Task: estimate the DD-PBE0 on HSE06 geometries result for a Ta-on-Ga substitution in wurtzite GaN (charge +1, spin 1/2, about Cs symmetry, nucleus: Ga with 4 N at 1.93 to 1.97 Å, 3.28 Å from the atom with the most spin, mean of 2 alike).
Answer: ⁶⁹Ga quadrupole coupling constant 12.5 MHz and Voronoi spin population of the atom 0.008 electrons